Simulation summary

LAK on r²SCAN geometries gives an In atom (bonded to 6 O; 3.65 Å from the defect) at an O vacancy holding one H (charge -1; as H on metal; the missing O was bonded to 1 In, 1 Ga and 2 Zn; nearest metals Ga at 1.7 Å, Zn at 2.0 Å, Zn at 2.4 Å, In at 3.1 Å and Ga at 3.2 Å) in amorphous InGaZnO4 (remark: such values missed their lab check, which had only other elements; a learned potential made the glass; it may ionize in a larger cell; metals trap two of the electrons, and in HSE06 such forms are almost never as stable as charge +1) a C_Q(¹¹⁵In) of 181 MHz.